DFT results

Calculations on ZnCd2WN4 in Pc (+0.75% biaxial strain in the (001) plane) with DFT-PBE yield a computed smallest direct gap of 1.550 eV. With SevenNet-l3i5 (machine-learned potential), we obtain for SrMg2N2 (strontium magnesium nitride) in P4mm, No. 99 (uniaxially strained by -1% along [100]) an energy relative to the unstrained cell of 0.739 meV/atom and a uniaxial stress, positive in tension of -1.415 GPa. With BLYP, we obtain for Ga2AlP2N in P3m1 a computed band gap of 0.00 eV. Calculations on InAu3O2 (indium gold oxide) in Pmma, No. 51 with TPSS yield a density of states within about 0.4 eV of the Fermi level of 0.188 states/eV per atom. Calculations on ordered Sn0.875Ge0.125 in P-43m, No. 215 with DFT-r2SCAN yield a bulk modulus of 46 GPa. With DFT-PBE, we obtain for ordered Ba0.5Sr0.5HfO3 in P4/mmm, No. 123 (under biaxial strain of -1% in the (001) plane) a volume of 14.2 Å³ per atom. Calculations on GeSi2 in C2/m, No. 12 (uniaxially strained by +2.4% along [100]) with GFN1-xTB (tight binding) yield a computed band gap of 0.30 eV. With DFT-PBEsol, we obtain for ordered Hf0.5Zr0.5 in P-6m2, No. 187 (at p = 4.5 GPa) a density of states within about 0.2 eV of the Fermi level of 0.887 states/eV per atom.